Task: estimate the LAK on r²SCAN geometries result for an O atom (bonded to 1 In, 1 Ga and 1 Zn; 3.02 Å from the defect) at an O vacancy with one H 2.5 Å away (charge -1; as H on metal; the missing O was bonded to 2 In, 1 Ga and 1 Zn; the metals nearest to the vacant site are In at 1.8 Å, In at 1.9 Å, Ga at 2.3 Å, Zn at 2.5 Å and Zn at 3.7 Å) in amorphous multicomponent oxide with In, Ga and Zn cations in a mole ratio of 1:3:2 (remark: such values missed their lab check; a learned potential made the glass; metals trap two of the electrons, and in HSE06 such forms are almost never as stable as charge +1).
Answer: ¹⁷O C_Q 5.08 MHz

Q: What does optB88-vdW//rev-vdW-DF2 give for MoI* → Mo* + I* bond scission on Si-terminated Mo3Si (110) pre-covered with 11.8 Si nm⁻² (A = 1.35 nm²) (remark: the same calculation in rev-vdW-DF2 missed its lab check on clean surfaces' barriers; the surface itself rearranges; the barrier may be too high, as the path starts above the reactants' lowest state)?
A: The reaction barrier measured from the adsorbed reactant is 0.66 eV and the Ea,rev (from separately adsorbed products) is 0.22 eV.

Task: estimate the r²SCAN-D4/SMD//B3LYP-D4 result for the Sn(OH)3-NHSn(OH)3 + HF/H3O⁺ reaction (aq, Sn–N cleavage, cluster model of oxidized Sn nitride surface) (via initial addition of the incoming ligand to the metal, 1 M etchant as a preformed complex, 3 added explicit waters) (remark: this method missed its lab check; includes the metal's uptake of water; the metal may hold too few waters; forms with a further bridge, which can be much lower, were left out).
Answer: ΔG of the reactant complex vs. separated reactants (25 °C) -149.8 kJ mol⁻¹, Gibbs free energy ΔG at 25 °C of the second transition state, in which the Sn–N bond breaks and H is transferred, referenced to infinitely separated reactants -98.0 kJ mol⁻¹ and ΔG(separated reactants → product complex) at 25 °C -211.7 kJ mol⁻¹

Task: estimate the rev-vdW-DF2 result for the dissociation step *CHOH → *CH + *OH on the (110) facet of RuAl terminated by both Al and Ru (remark: this method missed its lab check).
Answer: reaction barrier measured from the adsorbed reactant 0.03 eV

Task: estimate the rev-vdW-DF2//r²SCAN+rVV10 result for the ligand transfer O* + POCl3 → O-POCl2* + Cl*, which hands Cl to a top Mo atom (originally bonded to 6 O) on adsorbate-free α-MoO3(010) (cell area 1.29 nm²) (remark: not checked against measurements; the slab may be too thin).
Answer: forward activation barrier starting from the adsorbed reactant 2.06 eV, transition state energy with respect to the separated reactants 1.69 eV, Eb,rev 1.32 eV and Ea,overall (largest rise from any state to a later one) 2.06 eV

Task: estimate the harmonic transition-state theory on r²SCAN+rVV10//rev-vdW-DF2 result for the reaction SiH3CH3* → CH3* + SiH3* on Si-terminated PtSi(011) (axes b < a < c) precovered with 17.7 Pt per nm² (1.58 nm² cell) (remark: the same calculation in rev-vdW-DF2 missed its lab check on clean surfaces' barriers; only an estimate, as no saddle converged).
Answer: log10 of the reaction probability per incident gas molecule at 300 °C -3.9

Task: estimate the r2SCAN meta-GGA result for an O atom (bonded to 2 Ga and 1 Zn; 3.46 Å from the defect) at an O vacancy (charge +2; the missing O was bonded to 2 Ga and 1 Zn; nearest metals Ga at 1.9 Å, Zn at 2.2 Å, Zn at 3.3 Å, Zn at 3.5 Å and Zn at 3.5 Å) in non-crystalline Ga-Zn oxide of metal composition Ga:Zn = 1:5 (remark: not checked against measurements; a learned potential made the glass; includes a lasting rearrangement of the glass; without the cell's charged background, about 0.2 eV higher per unit of positive charge; with the core hole its sign may differ).
Answer: initial-state O 1s core-level shift (CLS) from the mean O binding energy in the defect-free film 0.22 eV and initial-state ΔBE(O 1s) vs. the same atom without the defect 0.13 eV

Q: What does LAK on r²SCAN geometries give for rutile GeO2 (P42/mnm) with Ta on 2.08% of the Ge sites (7.5×10²⁰ cm⁻³) (periodic array of neutral dopants, at the undoped r2SCAN lattice, no spin-orbit coupling) (remark: not checked against measurements; dopant states pin the Fermi level, so the carrier count is an estimate)?
A: The Fermi energy measured from the bottom of the conduction band for rigid filling of the undoped host bands with as many electrons is 0.123 eV and the Fermi-level density of states N(EF) for the same number of electrons in rigid host bands is 3.7e+20 per eV per cm³.

Q: What does r²SCAN ΔSCF on r²SCAN+rVV10 geometries give for a Cl atom (bonded to W) of intact adsorbed WCl5 on pristine (010) facet of Pnma NiSi (smallest lattice constant b) (surface coverage 0.89 nm⁻²) (remark: its lab check passed, but had no case like this; the thin slab distorts; the surface is metastable, as it has a lower form; at best metastable, as a reacted form is lower; a charge-transfer final state, so the main line may lie higher)?
A: The Cl 2p3/2 core-level binding energy relative to EF (calibrated against one experimental peak) is 197.81 eV.

Q: What does HSE06 hybrid DFT give for Mg on In's site next to Mo on In's site in bixbyite In2O3 [Ia-3] (charge +1, spin 1/2, on the In site with 6 O at a mean 2.18 Å and the In site with 6 O at a mean 2.19 Å, about C1 symmetry, nucleus: Mo with 6 O at 1.81 to 2.20 Å, part of the defect and with the most spin) (remark: transition-metal guests' couplings missed their lab check; the orbital term is left out, and may be large)?
A: The smallest-magnitude principal value of the ⁹⁵Mo hyperfine tensor is 42.1 MHz, the principal value of A(⁹⁵Mo) second largest in magnitude is 67.7 MHz, the largest-magnitude principal component of the molybdenum-95 hyperfine interaction is 160 MHz and the core spin-polarisation contribution to A_iso(⁹⁵Mo) is 19.1 MHz.

Q: What does rev-vdW-DF2 give for 6-layer WSe2 with stacking order AbA-CaC-AbA-BcB-AbA-BcB (sites labeled bottom to top, uppercase for anions and lowercase for cations) (remark: not checked against measurements)?
A: The lattice constant (fixed at the monolayer value) is 3.299 angstrom, the electrostatic potential jump from the vacuum below to the vacuum above is -53.3 mV and the out-of-plane polarization P_2D (positive upward) is -0.472 pC/m.

Q: What does PBEsol ΔSCF on r²SCAN+rVV10 geometries give for an N atom (bonded to 2 C and Hf, and to Si of the surface) of intact adsorbed Hf(NEtMe)4 on α-cristobalite SiO2(101) with 4.9 F per nm² (coverage 0.61 per nm²) (remark: its lab check passed, but had no case like this)?
A: The BE(N 1s) relative to E_vac of the surface prior to adsorption (single-line experimental calibration) is 405.10 eV.

Q: What does transition-state theory on r²SCAN+rVV10 give for an individual cobalt adatom on a two-monolayer pseudomorphic rhodium film on Cu(111) (remark: not checked against measurements; probably depends on the cell's size; the slab's magnetism may be an artefact; the added element's arrangement is assumed)?
A: The hopping rate per path in the second easiest direction at 25 °C is 1100 s⁻¹, the hopping rate per path in the second easiest direction at 100 °C is 83000 s⁻¹, the hopping rate per path in the second easiest direction at 250 °C is 1.2e+07 s⁻¹ and the hopping rate per path in the second easiest direction at 400 °C is 1.9e+08 s⁻¹.

Q: What does HISS give for Mn on Ga's site next to Sn on Ga's site in wurtzite GaN [P63mc] (net spin 3 μB at charge +2 and 4 μB at charge +1) (remark: the pair isn't bound at some charges; such values missed their lab check)?
A: The PL band width W(0 K) for electron capture by the +2 state is 0.51 eV.

Q: What does r2SCAN meta-GGA give for N on O's site next to a vacancy of O in monoclinic HfO2 [P21/c] (on the O site with 4 Hf neighbours at a mean 2.20 Å and the O site with 3 Hf neighbours at a mean 2.08 Å, net spin 1 μB at charge 0 and 0 μB at charge -1, in a metastable form at charge -1) (remark: such values missed their lab check)?
A: The relaxation energy in charge state 0, from the equilibrium geometry of charge state -1 is 0.97 eV, the Huang–Rhys factor S for relaxation in charge state 0 from the geometry of charge state -1 is 32, the accepting-mode phonon energy ħΩ for charge state 0, along the 0/-1 configuration coordinate is 24 meV, the relaxation energy in charge state -1, from the equilibrium geometry of charge state 0 is 0.88 eV, the Huang–Rhys factor S for relaxation in charge state -1 from the geometry of charge state 0 is 29 and the accepting-mode phonon energy ħΩ for charge state -1, along the 0/-1 configuration coordinate is 23 meV.

Q: What does rev-vdW-DF2 give for Pt at the coincidence interface of Cu(111) with two sheets of graphene (1 solute atom/0.66 nm², supercell matching 12:13 surface cells, rotation θ = 16.1°, ε(graphene) = -1.5%, -1.5%) (remark: the same calculation in r2SCAN missed its lab check; an idealized interface, with no sites tried inside the graphene)?
A: The Rice-Wang work-of-separation change ΔW_sep per segregated atom ending up on the exposed graphene (positive if strengthening) is 4.67 eV.

Task: estimate the r2SCAN meta-GGA result for an In atom (with a share of the trapped electrons; neighbours O at 2.16, 2.16 and 2.17 Å; nearest metal Zn at 2.63 Å; 4.05 Å from the defect) at an O vacancy holding one H (charge -1; as H on metal; the missing O was bonded to 1 In, 1 Ga and 1 Zn; nearest metals Ga at 1.7 Å, In at 2.0 Å, Zn at 2.2 Å, Ga at 3.2 Å and Ga at 3.7 Å) in amorphous In-Ga-Zn oxide (In:Ga:Zn = 1:4:1) (remark: a learned potential made the glass; metals trap two of the electrons, and in HSE06 such forms are almost never as stable as charge +1).
Answer: change in atomic-sphere s occupancy Δns (same atom, with the defect minus without) 0.26

Task: estimate the CCSD(T)//ωB97X-D3(BJ) result for the protonolysis reaction Nb(CH3)3Cl2(g) + N2H4(g) → Nb(NH2NH)(CH3)2Cl2(g) + CH4(g) (remark: the same calculation in ωB97M-V missed its lab check on activation energies; its basis overbinds saddles with such heavy atoms, so the barrier is probably too low).
Answer: ΔH‡(298 K) relative to separated reactants on the singlet surface -0.9 kJ mol⁻¹

Task: estimate the dielectric-dependent r²SCAN hybrid on r²SCAN geometries result for O_P at the P core of the 90° Shockley partial dislocation in InP [#216] (Burgers vector 1/6⟨112⟩, line along ⟨110⟩, glide plane (111), core structure: glide set, with the double-period reconstruction, one defect per 16.7 Å of line) (remark: the same calculation in r2SCAN missed its lab check in Si; includes the potential of a charged line, which depends on the cell).
Answer: Eb to the dislocation (Eb > 0 attractive), EF at midgap, q_core = -1, q_bulk = +1 1.31 eV

Task: estimate the DFT (PBEsol) result for the band of the Ge-P stretch of PH2 bonded to Ge (one mode per cell) at the reacting site after the step PH3(g) → PH2* + H* (at the two atoms of one dimer (bare Ge and bare Ge)) on clean Ge(001)-2×1 (2.6 nm² cell) (remark: not checked against measurements; the product may have lower forms; rough, from few k-points).
Answer: integrated IR absorption intensity per cell, summed over both in-plane polarisations 2.8 km/mol

Task: estimate the r2SCAN meta-GGA result for In on Si's site next to Te on Si's site in diamond cubic Si [Fd-3m] (net spin 0 μB at charge +1 and 1 μB at charge 0) (remark: depends on the cell's size; from an extrapolated curve; such barriers missed their lab check, and real ones can be far lower).
Answer: classical hole-capture energy barrier from the crossing of the configuration-coordinate curves, initial charge 0 1.89 eV

Q: What does r²SCAN+rVV10 give for rock-salt MgO with 8 Cd for Mg in 16 formula units (one quasi-random cell, stress-free, space group P1) (remark: not checked against measurements)?
A: The ⟨Cd–X⟩ bond length is 2.295 angstrom, the shortest bond distance involving cadmium is 2.220 angstrom, the effective number of nearest neighbors around Cd is 5.9, the max. Cd displacement from ideal site is 0.05 angstrom, the ⟨Mg–X⟩ bond length is 2.169 angstrom and the shortest bond distance involving magnesium is 2.081 angstrom.

Task: estimate the r2SCAN meta-GGA result for C on O's site next to interstitial H in α-Al2O3 [R-3c] (net spin 0 μB at charge +1 and 1 μB at charge 0) (remark: a lower electronic state was found; one vibration describes it poorly; from an extrapolated curve; such barriers missed their lab check, and real ones can be far lower).
Answer: ΔEb for electron capture, q = +1 (classical, from potential energy curves along the configuration coordinate) 0.10 eV

Q: What does r²SCAN with HSE06 band edges give for Ir on Cu's site in Cu2O [Pn-3m] (remark: a charge may not be stable; a further charge may be stable)?
A: The highest thermodynamically stable charge state is 2 e and the lowest charge state that is stable is -2 e.

Task: estimate the HSE06 ΔSCF on r²SCAN geometries result for Al on La's site next to Si on La's site in hexagonal La2O3 [P-3m1] (charge -1, atom: Si with 3 O at 1.72 to 1.79 Å, part of the defect) (remark: such values missed their lab check; the frozen core may make Si's shifts 10 to 20% too large).
Answer: Si 2p core-level shift with respect to Si_La in the +1 charge state -1.57 eV

Task: estimate the HSE06 on r²SCAN geometries result for a Zn atom (bonded to 4 O at 1.84 to 2.05 Å) in amorphous In-Ga-Zn oxide (In:Ga:Zn = 5:1:3) (defect-free, quenched sample 6) (remark: such values missed their lab check; a learned potential made the glass).
Answer: ⁶⁷Zn quadrupole coupling constant (C_Q) -27.3 MHz

Q: What does r2SCAN meta-GGA give for a Sb substitutional in Os [#194] (remark: not checked against measurements)?
A: The solution energy of Sb relative to bulk Sb is 2.41 eV.

Q: What does HSE06 on r²SCAN+rVV10 geometries give for Pca2₁ ZrO2 with Zn on 3.12% and W on 3.12% of the cation sites (stress-free, one Zr30ZnWO64 SQS, homogeneous ferroelectric reversal along the tetragonal-mediated path)?
A: The theoretical Eg (at the transition state) is 4.16 eV.

Task: estimate the harmonic transition-state theory on RPBE//rev-vdW-DF2 result for the reaction SiH2I2* → SiH2I* + I* on Ni-terminated δ-Ni2Si(100) (b < a < c) with 22.9 Ni per nm² preadsorbed (A = 1.05 nm²) (remark: it may split as it lands; the saddle is mainly another motion than the bond's breaking; further bonds break past the saddle).
Answer: log10(kf/s⁻¹) at 200 °C 11.5, log10(kf/s⁻¹) at 300 °C 11.7 and log10(kf/s⁻¹) at 400 °C 11.8

Q: What does rev-vdW-DF2 give for the band of the C-C stretch of CH2 bonded to two C (mixed with the bend of CH bonded to two C and Ru; C-C stretch of CH bonded to two C and Ru; one mode per cell) at the reacting site after the step Ru(chd)(CO)3 → Ru(chd)(CO)2* + CO (chd = 1,3-cyclohexadiene) on β-Si3N4(0001) (NH2: 6.0 nm⁻², NH: 6.0 nm⁻²) (simulation cell of 1.5 nm²) (remark: such values missed their lab check in r2SCAN+rVV10; the product may have lower forms)?
A: The ν̃_harm is 870 cm-1.

Q: What does CCSD(T)//ωB97X-D3(BJ) give for the gas-phase dissociation MoCl5(OH) → MoCl4(OH) + Cl (remark: not checked against measurements; some of this molecule's thresholds have a large triples correction)?
A: The D_0 is 1.32 eV.

Q: What does rev-vdW-DF2 give for outward diffusion of O at the Sc-terminated ScSi(010) surface (axes c < a < b, the most weakly bound atom of an adsorbed layer of 5.2 O atoms/nm² (3 per cell), with the others left on the surface, from its most stable site up to 2.15 Å deep to that on the surface) (remark: not checked against measurements)?
A: The overall barrier height excluding zero-point energy is 0.58 eV, the zero-point vibrational energy (ZPVE) correction to the barrier height is -0.05 eV and the preexponential factor A at 300 °C is 1.1e+13 s⁻¹.